Task: estimate the RPBE//rev-vdW-DF2 result for Ta((CH3)3CNH2)(NH) adsorbed on N-terminated ε-TaN(10-11) (remark: the same calculation in rev-vdW-DF2 missed its lab check).
Answer: reaction energy to form it from solid tantalum and gaseous CH4, NH3 and H2 2.39 eV

Q: What does optB88-vdW//rev-vdW-DF2 give for cyclo[C(CH2CH3)(SiCl2)CHCHCHCH] adsorbed on Ni/Si-terminated NiSi(111) (remark: the same calculation in rev-vdW-DF2 missed its lab check)?
A: The ΔE_f [CH4(g)/SiH4(g)/HCl(g)/H2(g) reference] is 3.09 eV.